crystal  system  functional  remark  result
reduced-density amorphous InGaZnO4 (ρ = 5.53 g cm⁻³)  Zn atom (bonded to 4 O at 1.94 to 2.07 Å), quenched structure 5, no defects  HSE06 on r2SCAN geometries  such values missed their lab check; a learned potential made the glass  quadrupole coupling C_Q of ⁶⁷Zn 19.8 MHz
In-Zn-O in the amorphous phase (In:Zn at. ratio 1:3)  Zn atom (bonded to 4 O; 2.60 Å from the defect) at interstitial H (charge -1; as a hydroxyl; nearest metals Zn at 2.4 Å, Zn at 2.5 Å, Zn at 2.6 Å, Zn at 2.6 Å and Zn at 2.7 Å)  DFT-r2SCAN  such values missed their lab check; a learned potential made the glass; it may ionize in a larger cell; metals trap two of the electrons, and in HSE06 such forms are almost never as stable as charge +1  quadrupole coupling C_Q of ⁶⁷Zn 22.6 MHz; field-gradient asymmetry η 0.44